Simulation summary

| Crystal | Theory | Minimum distance across the interface d_min [Å] | Interface dipole Δ [eV] |
|---|---|---|---|
| Pnma YCuS2(100) on Fd-3m Si(100), fit 3 | r2SCAN+rVV10 | 2.15 | -0.310 |
| Mg(10-11)/BaSb2O6(11-20) interface, coincidence cell 3 | r2SCAN+rVV10 | 1.90 | -0.150 |
| Pm-3m TbMg(110) on I-42d ZnSiAs2(110) | r2SCAN+rVV10 | 2.73 | -0.913 |
| Cu(100)/LaN(100) interface | r2SCAN+rVV10 | 1.99 | 2.02 |
| Pm-3m YPt3(100) on Pnma SrZrO3(010) | r2SCAN+rVV10 | 2.35 | 1.05 |
| Sc5Si3(10-10)/GdScO3(001) interface | r2SCAN+rVV10 | 1.99 | 0.446 |
| WN(10-10)/Ba2ZrO4(001) interface | r2SCAN+rVV10 | 2.02 | 4.42 |
| Pd7Se4(010)/TiPtGe(110) interface | r2SCAN+rVV10 | 2.37 | 0.938 |